[PBEsol] Ca6Fe2O (Fm-3m) (remark: without LO-TO splitting): maximum zone-center phonon frequency (no LO-TO splitting) = 311 1/cm
[PBEsol] Be4FeSn (F-43m) (remark: without LO-TO splitting): maximum zone-center phonon frequency (no LO-TO splitting) = 747 1/cm
[MACE-MPA-0 (machine-learned potential)] CuInO6Sn2 (R3) (remark: without LO-TO splitting): maximum zone-center phonon frequency (no LO-TO splitting) = 565 1/cm
[MACE-MPA-0 (machine-learned potential)] AgBi2Hg2La (P-3m1) (remark: without LO-TO splitting): maximum zone-center phonon frequency (no LO-TO splitting) = 95 1/cm
[HSE06] Cr2Ge2Sc (I4/mmm) (remark: without LO-TO splitting): maximum zone-center phonon frequency (no LO-TO splitting) = 300 1/cm
[r2SCAN+rVV10] As10Fe4O22Pb (P-1), (001) plane strained biaxially by -0.5% (remark: not the ground state; without LO-TO splitting): maximum zone-center phonon frequency (no LO-TO splitting) = 805 1/cm
[r2SCAN] Ag2Cu2S4Ti (I-42m) (remark: without LO-TO splitting): maximum zone-center phonon frequency (no LO-TO splitting) = 427 1/cm
[r2SCAN] SeSn3Te2 (P-3m1) (remark: without LO-TO splitting): maximum zone-center phonon frequency (no LO-TO splitting) = 141 1/cm